Calculated properties

formula & space group & case & method & calculated minimum direct band gap [eV] & lab value \\
\hline
AlNbO4 & F-43m & - & OFR2 & 5.111 & - \\
SrTiSi$_2$O$_7$ & Cmcm & [001] axis strained uniaxially by +0.75% & evGW0@r²SCAN & 7.680 & - \\
BeZnSeTe & P3m1 & under 0.5 GPa pressure & hybrid DFT (HSE06) & 2.328 & - \\
cubic gallium nitride & - & (001) biaxial strain, ε = -0.8% & DFT (r2SCAN) & 2.144 & unstrained GaN (zinc-blende, F-43m): band gap 3.27 eV (approximate value) \\